Computed values

According to RPBE on r²SCAN geometries, Au substituted at the Pd position in non-crystalline Pd₇₈Cu₆Si₁₆ (mean of the per-site values) (remark: not checked against measurements; a learned potential made the glass; some hops end in hardly any well; sites were chosen for an easy hop of the host's atom) has a barrier to hop into a neighbouring Pd vacancy of 0.21 eV.
At the r2SCAN level, Hg substituted at the Pd position in non-crystalline Pd₇₈Cu₆Si₁₆ (mean of the per-site values) (remark: not checked against measurements; a learned potential made the glass; only 2 sites gave a value; sites were chosen for an easy hop of the host's atom) shows a barrier to hop into a neighbouring Pd vacancy of 0.24 eV.
According to RPBE on r²SCAN geometries, Cu substituted at the Pd position in non-crystalline Pd₈₀Si₂₀ (mean of the per-site values) (remark: not checked against measurements; a learned potential made the glass; sites were chosen for an easy hop of the host's atom) has a barrier to hop into a neighbouring Pd vacancy of 0.28 eV.
According to r2SCAN, Al substituted at the Pd position in non-crystalline Pd₈₀Si₂₀ (mean of the per-site values) (remark: not checked against measurements; a learned potential made the glass; some hops end in hardly any well; sites were chosen for an easy hop of the host's atom) has a barrier to hop into a neighbouring Pd vacancy of 0.22 eV.
At the PBEsol on r²SCAN geometries level, Rh substituted at the Pd position in non-crystalline Pd₈₀Si₂₀ (mean of the per-site values) (remark: not checked against measurements; a learned potential made the glass; some hops end in hardly any well; other atoms move most in some hops; some hops don't start from their lowest state; sites were chosen for an easy hop of the host's atom) shows a barrier to hop into a neighbouring Pd vacancy of 0.19 eV.